1. CrCo$_{2}$Si Heusler alloy, (110) slab, 7.9 Å film: optB88-vdW density of states within about 0.2 eV of the Fermi level 1.013 states/eV per atom, spin polarisation near the Fermi level 59.49 %, largest spin moment on one atom 2.628 μB
2. Cu2InAlO4 (space group P-3m1), (10-10) surface, 8.0 Å film: DFT-PBEsol ionization energy 4.92 eV
3. rhombohedral LaYAl$_{2}$O$_{6}$ (space group R32), V$_{Al}^{×}$ defect, 40-atom cell, from the pure elements: DFT-PBEsol defect formation energy 12.20 eV
4. BaPbTi2O6 (space group I4mm): MACE-MPA-0 (machine-learned potential) energy of formation -2.85 eV/atom